Calculated properties

Within PBEsol on HSE06 geometries, the F_i-N_O complex in baddeleyite (ZrO2) (charge -1, spin 1/2, on the O site with 3 Zr at a mean 2.09 Å, about C1 symmetry, nucleus: Zr with 6 O at 2.07 to 2.35 Å, 1 N at 2.13 Å and 1 F at 2.54 Å, 2.13 Å from the atom with the most spin) (remark: this charge is never the stable one) is found to have a ⁹¹Zr quadrupole coupling constant C_Q of -48.6 MHz and a net unpaired spin inside the atomic Voronoi polyhedron of -0.001 electrons.